Ni substituting for In at the P core of a 90° Shockley partial in cubic InP in F-43m (Burgers vector 1/6⟨112⟩, line along ⟨110⟩, glide plane (111), core structure: glide set, with the double-period reconstruction, one defect per 16.7 Å of line) was studied in DFT (r2SCAN) (remark: not checked against measurements), where its ε(0/-1) − E_VBM in the bulk equals 0.40 eV.